{"formula": "Si₃As₄", "sg": "No. 215", "xc": "DFT (PBEsol)", "remark": "without LO-TO splitting", "ω_max(Γ) [1/cm]": 421}